DFT results

[r2SCAN+SOC] Al2Ta3W3 (Pmm2, no. 25): heat of formation = -0.14 eV/atom
[WC] Ta4HfSi3 (I4/mcm, no. 140) (remark: doubtful: it includes the strain energy of another functional's geometry): heat of formation = -0.58 eV/atom
[SevenNet-0 (machine-learned potential)] ilmenite NbLiO3: heat of formation = -2.49 eV/atom [experiment: NbLiO3 (R3c): formation enthalpy -1338 kJ/mol, or -2.774 eV/atom]
[r2SCAN] Al2SrH2 (P-3m1, no. 164) (remark: doubtful: it includes the strain energy of another functional's geometry): heat of formation = -0.36 eV/atom